Simulation summary

* BaNiO3 (barium nickelate) (P6_3mc): DFT (LDA) (remark: doubtful) calculated largest Eg near the Fermi energy 0.893 eV, calculated HOMO-LUMO energy gap ΔEHL 0.893 eV
* ZnSr2NAs(010) surface (P2_1/m), 8.0 Å film: hybrid DFT (HSE06) calculated E_gap 1.4 eV
* SrScHfPt2 (I-4m2): MACE-MPA-0 (machine-learned potential) volume 24 Å3/atom
* La5Si3O (Fmmm): N12 density of states within about 0.4 eV of the Fermi energy 0.951 states/eV per atom
* Mn2ScYCSi2(010) surface (Cm), 3.7 Å film: optB88-vdW (remark: doubtful: it includes the strain energy of another functional's geometry) specific surface energy 2.3 J/m^2
* Tl2GeF6 (Fm-3m), (110) surface, 12.0 Å film: DFT (r2SCAN) specific surface energy 0.1 J/m^2
* GaCo2Ir (F-43m), Mn_Co (next to 4 Co and 4 Ir), 6.25% Mn: DFT (r2SCAN) density of states within about 0.4 eV of the Fermi energy 0.516 states/eV per atom, spin polarization near the Fermi level -40.18 %, total spin magnetic moment of the cell 31.05 μ_B, maximum site-projected spin moment 3.478 μ_B
* In2La2Tl3RbO8 (C2/m): DFT (PBEsol) CBM effective mass 0.20 m_0
* SrNiSi3 (I4mm), (100) surface, 8.3 Å film: DFT (r2SCAN) specific surface energy 1.0 J/m^2
* KRbAg2O4 (Amm2): AM05 (remark: doubtful) hole effective mass (harmonic mean over directions) 2.563 m_0
* Zn2Mg2Sr(100) surface (I4/mmm), 6.6 Å film: optB88-vdW density of states within about 0.2 eV of the Fermi energy 0.643 states/eV per atom
* CrAl8 (I4/mmm), (001) surface, 7.8 Å film: DFT (LDA) (remark: doubtful) spin polarization near the Fermi level -4.78 %
* MnTl2SiSe4(100) surface (I-42m), 4.0 Å film: HISS (remark: not the ground state) calculated E_gap 1.2 eV
* BiSc4Se3 (Pmmm), Bi_Sc⁰ (site 3 of 3), 32-atom cell: r²SCAN+SOC density of states within about 0.4 eV of the Fermi energy 0.559 states/eV per atom
* NiRuSc2(110) surface (Fm-3m), 4.4 Å film: DFT (r2SCAN) average distance from each atom to its closest neighbor 2.575 angstrom, slab thickness between the outermost nuclei 2.357 angstrom, shortest nearest-neighbor distance 2.572 angstrom
* MoTa3Si2 (Fmm2), Si_Mo⁰, 36-atom cell, from the pure elements: PET-OMat-S (machine-learned potential) E_f 1.8 eV
* NiScP(001) surface (Pnma), 14.0 Å film: DFT (r2SCAN) average distance from each atom to its closest neighbor 2.409 angstrom, slab thickness between the outermost nuclei 13.08 angstrom, shortest nearest-neighbor distance 2.236 angstrom
* HfTeSe4 (C2/m): HSE03+SOC calculated Eg^dir 0.761 eV, hole effective mass (harmonic mean over directions) 0.175 m_0
* Al4PdY5(110) surface (P4/mmm), 5.0 Å film: vdW-DF2 density of states within about 0.2 eV of the Fermi energy 0.877 states/eV per atom
* Pd2P (P31m): rMS-RPBEl density of states within about 0.4 eV of the Fermi energy 0.508 states/eV per atom
* Zr6IrSn2 (P-62m), Ga substituting for Sn, 1 in 6: DFT (PBEsol) density of states within about 0.4 eV of the Fermi energy 0.999 states/eV per atom
* ordered In0.375Ga0.375Al0.25P (Pmm2), Ge_P (next to 1 Al, 1 Ga and 2 In), 1 in 16: TASK calculated largest Eg near the Fermi energy 1.570 eV, calculated HOMO-LUMO energy gap ΔEHL 0.000 eV
* NiCoIr2(100) surface (I-4m2), 3.6 Å film: HSEsol total magnetic moment per atom 0.9 μB per atom
* KInW2O8 (potassium indium tungstate) (P-3m1), H_i⁰, 36-atom cell: MS-PBEl (remark: doubtful: the result may have an error that comes from the set-up or the analysis) maximum site-projected spin moment 0.657 μ_B
* NiV2O6 (nickel metavanadate) (Amm2), (010) surface, 5.3 Å film: PBEsol+U total magnetic moment per atom 0.2 μB per atom
* CrCoB (Fmmm): DFT (r2SCAN) density of states within about 0.2 eV of the Fermi energy 0.627 states/eV per atom, spin polarization near the Fermi level -25.71 %, maximum site-projected spin moment 1.382 μ_B
* Ni2Co5Rh (Pmmn), Co_Ni⁰, 32-atom cell, from the pure elements: DFT (r2SCAN) E_f 0.2 eV
* GaIn2PSb2(100) surface (I-4m2), 8.7 Å film: DFT (r2SCAN) calculated E_gap 0.8 eV
* Sn4Se5 (I4/m): DFT (PBEsol) E_f -0.4 eV per atom
* wurtzite ZnO (P63mc), Sc substituting for Zn, 1 in 18: DFT (PBEsol) 589 nm reflectivity 9.047 %, n at 589 nm 1.857, optical extinction coefficient at a wavelength of 589 nm 0.061, n at 193 nm 2.037, optical extinction coefficient at a wavelength of 193 nm 0.787
* Zr2MnIn2Se6 (C2/m): SevenNet-0 (machine-learned potential) wavenumber of the lowest-lying optical phonon at the Brillouin zone centre (negative if imaginary) 11.93 1/cm
* ordered CdSe0.8Te0.2 (I-4): DFT (r2SCAN) E_f -0.7 eV per atom